Calculated properties

amorphous indium-gallium oxide (1:1 In:Ga), O atom (bonded to 1 In and 2 Ga at 1.85 to 2.09 Å), quenched structure 3, no defects by r2SCAN with semicore states (remark: such values missed their lab check; a learned potential made the glass) => nuclear quadrupole coupling constant C_Q of ¹⁷O 6.09 MHz
second intermediate in the aqueous cleavage of the Si-N bond of Si(NHSiH3)(OH)2-NHSiH3 (a cluster model of silicon nitride) by acid hydrolysis with H3O⁺, 3 further explicit waters, etchant at 1 mol/L, associative path; at this point: adduct by B3LYP-D4/C-PCM => d(Si–N) for the bond to the leaving group 1.766 angstrom
NiCl2 adsorbed on Ni/Si-terminated NiSi(111) by detailed balance with unit sticking on r2SCAN+rVV10//rev-vdW-DF2 (remark: the same calculation in rev-vdW-DF2 missed its lab check on binding energies) => log10(k_des/s⁻¹) at 200 °C -25.4, log10(k_des/s⁻¹) at 300 °C -18.0, log10(k_des/s⁻¹) at 400 °C -12.8
HF adsorbed on Si(100)-(2×1) with one NH2 and one H per dimer, all NH2 on the same side of the row, coverage 0.85 × 10¹⁴ cm⁻², molecular state by r2SCAN+rVV10 => smallest H-acceptor separation among adsorbate-donated F-H···N hydrogen bonds 1.54 angstrom, largest adsorption-induced change in F-H bond length 0.076 angstrom